Calculated properties

A K-on-In substitution in ZB InP was studied in r2SCAN+rVV10 with HSE06 band edges (remark: further charges may be stable), where its number of unpaired spins in charge state 0 equals 0.00, its number of unpaired spins in charge state -1 equals 1 and its number of unpaired spins in charge state -2 equals 0.00.
A vacant O site in Bi<sub>2</sub>Mo<sub>3</sub>O<sub>12</sub> (P2<sub>1</sub>/c) (4e site at (0.3, 0.03, 0.91), most favorable growth conditions for the defect) was studied in r2SCAN with HSE06 band edges (remark: further charges may be stable), where its energy of formation for net charge +2 with the electron chemical potential at the VBM equals -3.26 eV and its energy of formation for net charge +1 with the electron chemical potential at the VBM equals -1.13 eV.
Within DD-RSH-CAM, an In-on-S antisite defect in CaIn<sub>2</sub>S<sub>4</sub> (Cccm) (crystallographic site 8l, atomic coordinates 0.21, 0.93, 0) (remark: further charges may be stable) is found to have a (3+/+) thermodynamic transition level above the valence band edge of 1.54 eV, a (3+/+) thermodynamic transition level below the conduction band edge of 2.05 eV, a (+/0) thermodynamic transition level above the valence band edge of 2.56 eV, a (+/0) thermodynamic transition level below the conduction band edge of 1.04 eV, a (0/-) thermodynamic transition level above the valence band edge of 2.88 eV and a (0/-) thermodynamic transition level below the conduction band edge of 0.71 eV.
Within r2SCAN with HSE06 band edges, an In-on-Cu antisite defect in ordered CuIn<sub>0.5</sub>Al<sub>0.5</sub>S<sub>2</sub> (I-42m) (in the growth environment that most promotes this defect) is found to have an energy of formation for net charge +2 with the electron chemical potential at the VBM of -0.61 eV and an energy of formation for net charge 0 with the electron chemical potential at the VBM of 2.12 eV.